Simulation summary

| compound | symmetry | system | theory | remark | result |
|---|---|---|---|---|---|
| C15 Cr$_{2}$Zr | Fd$\bar{3}$m | Y$_{\mathrm{Zr}}$ center, 1-in-8 replacement | GGA-PBEsol | doubtful: the average over energy may be far from the value at the Fermi level itself, and can even change the other way | density of states N(E) averaged over approximately E$_{F}$ ± 0.4 eV 0.950 states/eV per atom |
| Al$_{5}$NiCo$_{4}$(110) slab | P4/mmm | 4.0 Å thick | GGA-PBEsol | - | surface energy γ 2.40 J m⁻² |
| NiPd$_{6}$Co$_{2}$(100) slab | Fmmm | 3.8 Å thick | HSE | - | vacuum work function 4.72 eV |
| AgGa2AsTe2 | I-4m2 | - | r²SCAN | - | bulk modulus B$_{0}$ 53 GPa |